First-principles data

When CaGa4O7 [Pmn21] is calculated with r2SCAN shifted to the HSE06 gap, the static refractive index n(0) is 1.72, the electronic dielectric constant is 2.95, the index of refraction at 589 nm is 1.75, the long-wavelength birefringence is 0.019, the Δn(589 nm) is 0.019 and the reciprocal dispersive power is 37.
When NaPd3H2 [Cmmm] is calculated with r2SCAN, the interband ε_2 at 3 eV is 8.5 and the interband ε_2 at 5 eV is 3.6.
We ran r2SCAN+U+rVV10 shifted to the HSE06 gap on MnHfBr6 [P-31c] and found that its static refractive index n(0) is 2.01, its electronic dielectric constant is 4.06, its index of refraction at 589 nm is 2.08, its long-wavelength birefringence is 0.031, its Δn(589 nm) is 0.037 and its reciprocal dispersive power is 19.
We ran r2SCAN+rVV10 shifted to the HSE06 gap on La4N2Se3 [Pnma] and found that its refractive index n_a at 589 nm is 2.76, its refractive index along the b axis at 589 nm is 2.86 and its refractive index at 589 nm for light polarized along c is 2.78.
When LaBTeO5 [Pbca] is calculated with r2SCAN, the B quadrupolar coupling constant C_Q (absolute value) is 2.56 MHz, the highest ν_NQR(B) is 1.31 MHz, the principal EFG component V_zz at the Te site is -53.8 ×10²¹ V/m² and the (V_xx − V_yy)/V_zz at the Te site is 0.53.
We ran r2SCAN on Y5Co2Pt [I4/mcm] and found that its maximum spin moment within an atomic sphere is 1.19 Bohr magnetons and its energy of the lowest competing magnetic order relative to the lowest altermagnetic order is -30 meV per magnetic atom.
As measured, SiP (Cmc21) has a formation enthalpy of -61.9 kJ/mol, or -0.321 eV/atom (298 K). We ran r2SCAN+rVV10 on SiP [R-3m] and found that its E_form is -0.17 eV per atom.
We ran r2SCAN on RhSi4 [P3121] and found that its rhodium 4d occupation number per atom is 8.3, its centre of gravity of the occupied Rh 4d states with respect to the Fermi energy is -4.12 eV, its silicon 3p occupation number per atom is 2.6 and its centre of gravity of the occupied Si 3p states with respect to the Fermi energy is -4.44 eV.